DFT results

GaAlN2 [R-3m, #166]; GW (G₀W₀@PBE); calculated smallest direct gap: 3.895 eV